Calculated properties

monoclinic HfO2 (space group P21/c), Re on Hf's site, net spin 3 μB at charge -2 and 2 μB at charge -3, in a metastable form at charge -3
functional: r2SCAN
remark: one charge is never the lowest (negative U); the spin is unsure; one charge would lose its carrier to a band; such barriers missed their lab check, and real ones can be far lower
classical capture barrier from the configuration-coordinate curves (electron capture at charge -2): 0.24 eV